DFT results

| Compound | Space group | System | measured | Method | Surface energy [J/m²] |
|---|---|---|---|---|---|
| Ag2GaTe3 | Cc | (1 1 1) surface plane | - | r2SCAN+rVV10 | 0.42 |
| CdInSbTe | Pmn21 | (1 2 2) surface plane | - | r2SCAN+rVV10 | 0.46 |
| Tb2NiMnO6 | P21/c | (010) surface | - | r2SCAN+U | 1.65 |
| PuFeAl4 | Pmma | (2 1 1) surface plane | - | DFT (r2SCAN) | 1.48 |
| LaMgPd | P-62m | (10-10) surface | - | DFT-PBEsol | 1.04 |
| Ti2Be2Ga | Cmmm | (0 2 1) surface plane | - | DFT (r2SCAN) | 2.34 |
| ScMgIn | P63/mmc | (11-20) surface plane | - | DFT (r2SCAN) | 1.05 |
| YNiIn2 | Cmcm | (1 3 0) surface plane, NSP calculation | - | DFT (r2SCAN) | 1.10 |
| rock-salt calcium oxide | - | (4 1 1) surface plane | CaO (Fm-3m): mean surface energy 1.31 J/m² (296 K, total surface energy, heat of solution) | r2SCAN+rVV10 | 1.56 |
| BaHgSe2 | Pmc21 | (1 2 0) surface plane | - | r2SCAN+rVV10 | 0.54 |
| FeSi-type chromium monosilicide | - | (2 0 1) surface plane | - | DFT (r2SCAN) | 1.90 |
| HfMnFe4 | F-43m | (2 1 1) surface plane | - | DFT (r2SCAN) | 2.40 |